{"compound": "pair of neutral P and Ti atoms in vacuum", "system": "best candidate found for the electronic ground state", "method": "scalar-relativistic r2SCAN", "energy of the next electron configuration found above the lowest (1.2 Å apart) [eV]": 0.04, "energy of the next electron configuration found above the lowest (1.4 Å apart) [eV]": 0.37, "energy of the next electron configuration found above the lowest (1.5 Å apart) [eV]": 0.03, "energy of the next electron configuration found above the lowest (1.6 Å apart) [eV]": 0.38, "energy of the next electron configuration found above the lowest (1.8 Å apart) [eV]": 0.33, "energy of the next electron configuration found above the lowest (2 Å apart) [eV]": 0.16}
{"compound": "pair of neutral P and Hf atoms in vacuum", "system": "best candidate found for the electronic ground state", "method": "scalar-relativistic r2SCAN", "energy of the next electron configuration found above the lowest (1.2 Å apart) [eV]": 0.02, "energy of the next electron configuration found above the lowest (1.3 Å apart) [eV]": 0.07, "energy of the next electron configuration found above the lowest (1.4 Å apart) [eV]": 0.11, "energy of the next electron configuration found above the lowest (1.5 Å apart) [eV]": 0.27, "energy of the next electron configuration found above the lowest (1.6 Å apart) [eV]": 0.62}
{"compound": "pair of neutral Cu and Ir atoms in vacuum", "system": "best candidate found for the electronic ground state", "method": "scalar-relativistic r2SCAN", "energy of the next electron configuration found above the lowest (2 Å apart) [eV]": 0.13, "energy of the next electron configuration found above the lowest (2.2 Å apart) [eV]": 0.09}
{"compound": "an isolated pair of neutral F atoms", "system": "lowest electronic state found", "method": "scalar-relativistic r2SCAN", "energy of the next electron configuration found above the lowest (0.6 Å apart) [eV]": 0.54}
{"compound": "an isolated pair of neutral N and As atoms", "system": "lowest electronic state found", "method": "scalar-relativistic r2SCAN", "energy of the next electron configuration found above the lowest (0.4 Å apart) [eV]": 0.61, "energy of the next electron configuration found above the lowest (0.45 Å apart) [eV]": 0.12, "energy of the next electron configuration found above the lowest (0.5 Å apart) [eV]": 0.20, "energy of the next electron configuration found above the lowest (0.6 Å apart) [eV]": 0.70, "energy of the next electron configuration found above the lowest (0.7 Å apart) [eV]": 0.12, "energy of the next electron configuration found above the lowest (0.8 Å apart) [eV]": 0.33}
{"compound": "pair of neutral H and Cs atoms in vacuum", "system": "best candidate found for the electronic ground state", "method": "scalar-relativistic r2SCAN", "energy of the next electron configuration found above the lowest (0.8 Å apart) [eV]": 0.04, "energy of the next electron configuration found above the lowest (0.9 Å apart) [eV]": 0.02, "energy of the next electron configuration found above the lowest (1.2 Å apart) [eV]": 0.28, "energy of the next electron configuration found above the lowest (1.3 Å apart) [eV]": 0.69}
{"compound": "pair of neutral Ru and Pd atoms in vacuum", "system": "best candidate found for the electronic ground state", "method": "scalar-relativistic r2SCAN", "energy of the next electron configuration found above the lowest (0.35 Å apart) [eV]": 0.49, "energy of the next electron configuration found above the lowest (0.45 Å apart) [eV]": 0.39, "energy of the next electron configuration found above the lowest (0.5 Å apart) [eV]": 0.66, "energy of the next electron configuration found above the lowest (0.6 Å apart) [eV]": 0.24, "energy of the next electron configuration found above the lowest (0.7 Å apart) [eV]": 0.71, "energy of the next electron configuration found above the lowest (0.8 Å apart) [eV]": 0.62}
{"compound": "pair of neutral Ta and Au atoms in vacuum", "system": "best candidate found for the electronic ground state", "method": "scalar-relativistic r2SCAN", "energy of the next electron configuration found above the lowest (1 Å apart) [eV]": 0.09, "energy of the next electron configuration found above the lowest (1.1 Å apart) [eV]": 0.08, "energy of the next electron configuration found above the lowest (1.2 Å apart) [eV]": 0.02, "energy of the next electron configuration found above the lowest (1.3 Å apart) [eV]": 0.32, "energy of the next electron configuration found above the lowest (1.4 Å apart) [eV]": 0.63, "energy of the next electron configuration found above the lowest (1.5 Å apart) [eV]": 0.39}
{"compound": "pair of neutral Ne and I atoms in vacuum", "system": "best candidate found for the electronic ground state", "method": "scalar-relativistic r2SCAN", "energy of the next electron configuration found above the lowest (0.2 Å apart) [eV]": 0.50, "energy of the next electron configuration found above the lowest (0.3 Å apart) [eV]": 0.29, "energy of the next electron configuration found above the lowest (0.4 Å apart) [eV]": 0.11, "energy of the next electron configuration found above the lowest (0.45 Å apart) [eV]": 0.15, "energy of the next electron configuration found above the lowest (0.5 Å apart) [eV]": 0.11, "energy of the next electron configuration found above the lowest (2.2 Å apart) [eV]": 0.90}
{"compound": "pair of neutral In and Sb atoms in vacuum", "system": "best candidate found for the electronic ground state", "method": "scalar-relativistic r2SCAN", "energy of the next electron configuration found above the lowest (2 Å apart) [eV]": 0.45, "energy of the next electron configuration found above the lowest (2.2 Å apart) [eV]": 0.16, "energy of the next electron configuration found above the lowest (2.4 Å apart) [eV]": 0.61, "energy of the next electron configuration found above the lowest (2.6 Å apart) [eV]": 0.18}
{"compound": "an isolated pair of neutral V and Tc atoms", "system": "lowest electronic state found", "method": "scalar-relativistic r2SCAN", "energy of the next electron configuration found above the lowest (0.3 Å apart) [eV]": 0.06, "energy of the next electron configuration found above the lowest (0.35 Å apart) [eV]": 0.63, "energy of the next electron configuration found above the lowest (0.4 Å apart) [eV]": 0.67, "energy of the next electron configuration found above the lowest (0.45 Å apart) [eV]": 0.93, "energy of the next electron configuration found above the lowest (0.5 Å apart) [eV]": 0.87, "energy of the next electron configuration found above the lowest (0.6 Å apart) [eV]": 0.10}
{"compound": "pair of neutral Ge and Cs atoms in vacuum", "system": "best candidate found for the electronic ground state", "method": "scalar-relativistic r2SCAN", "energy of the next electron configuration found above the lowest (0.7 Å apart) [eV]": 0.64, "energy of the next electron configuration found above the lowest (0.8 Å apart) [eV]": 0.26, "energy of the next electron configuration found above the lowest (0.9 Å apart) [eV]": 0.90, "energy of the next electron configuration found above the lowest (2.2 Å apart) [eV]": 0.68, "energy of the next electron configuration found above the lowest (2.4 Å apart) [eV]": 0.01, "energy of the next electron configuration found above the lowest (2.6 Å apart) [eV]": 0.53}